C15 CaNi2 in Fd-3m, (111) surface | r²SCAN | surface energy per unit area 1.2 J/m^2
Co₄Ga₃Ge in #123, (103) face | r²SCAN | surface energy per unit area 1.5 J/m^2
HfGe in #71, (121) face | r²SCAN | surface energy per unit area 1.4 J/m^2
HgIn₂Te₄ in #121, (001) face | r2SCAN+rVV10 | surface energy per unit area 0.3 J/m^2
ZrSn₁₅O₃₂ in #69, (001) face | r²SCAN | surface energy per unit area 1.4 J/m^2
In6Se7 in P21/m, (10-1) surface | r2SCAN+rVV10 | surface energy per unit area 0.5 J/m^2
HfPdAu2 in Pmmn, (011) surface | r²SCAN | surface energy per unit area 1.5 J/m^2
PbMg₃Ga₈Sn₄N₁₆ in #119, (100) face | r²SCAN | surface energy per unit area 1.2 J/m^2
Ti(CO₃)₂ in #14, (010) face | r2SCAN+rVV10 | surface energy per unit area 0.9 J/m^2
LiAlTe2 in I-42d, (211) surface | r2SCAN+rVV10 | surface energy per unit area 0.6 J/m^2
CNSF₅ in #62, (210) face | r2SCAN+rVV10 | surface energy per unit area 0.1 J/m^2
SrBiO₃ in #146, (0001) face | r²SCAN | surface energy per unit area 0.8 J/m^2
Hf₃Co₂Si₃ in #63, (130) face | r²SCAN | surface energy per unit area 2.1 J/m^2
CaTi2N3 in P-3m1, (01-12) surface | r²SCAN | surface energy per unit area 1.0 J/m^2
Ir₃Al₅ in #15, (021) face | r²SCAN | surface energy per unit area 1.8 J/m^2
FeZn2 in Cmcm, (010) surface | r²SCAN | surface energy per unit area 1.1 J/m^2
Li₂SnSe₃ in #9, (100) face | r2SCAN+rVV10 (remark: may be polar) | surface energy per unit area 0.5 J/m^2
Gd₇LuGa₈O₂₄ in #8, (120) face | r²SCAN | surface energy per unit area 1.4 J/m^2
GaAl3P4 in P-43m, (310) surface | r²SCAN | surface energy per unit area 1.3 J/m^2
InGaSnO₅ in #10, (001) face | r²SCAN | surface energy per unit area 1.1 J/m^2
BaRu3O9 in P21/m, (021) surface | r²SCAN | surface energy per unit area 0.7 J/m^2
HfFeAl in #63, (111) face | r²SCAN | surface energy per unit area 2.3 J/m^2
SrCa₂Ag in #63, (041) face | r²SCAN | surface energy per unit area 0.5 J/m^2
Th₃Ni₃As₄ in #220, (321) face, NSP calculation | r²SCAN | surface energy per unit area 1.5 J/m^2
Cs₁₆MgHg₇I₈Br₂₄ in #8, (001) face | r²SCAN | surface energy per unit area 0.1 J/m^2
Na2SbBr5 in C2, (001) surface | r2SCAN+rVV10 | surface energy per unit area 0.1 J/m^2
La₂ZnPtO₆ in #14, (100) face | r²SCAN | surface energy per unit area 1.4 J/m^2
AgAl₈ in #139, (100) face | r²SCAN | surface energy per unit area 1.0 J/m^2
Lu7Y8VO16(O2)8 in Cm, (001) surface | r²SCAN (remark: may be polar) | surface energy per unit area 0.8 J/m^2
CaFe2O4-type SrSc₂O₄, (001) face | r²SCAN | surface energy per unit area 1.2 J/m^2
MnNi₅ in #65, (131) face | r²SCAN | surface energy per unit area 2.1 J/m^2
CrSe₇F₄₈ in #148, (011̄5) face, NSP calculation | r2SCAN+rVV10 | surface energy per unit area 0.1 J/m^2